With r²SCAN, we obtain for an O atom (neighbours Ga at 1.85 Å (which has 4 O), Ga at 1.87 Å (4 O), In at 2.13 Å (5 O)) in a-In–Ga–Zn–O with cation ratio In:Ga:Zn = 1:3:2 (defect-free, quenched sample 7) (remark: not checked against measurements; a learned potential made the glass) an initial-state O 1s binding-energy shift (relative to its element's mean in the defect-free film) of 0.32 eV.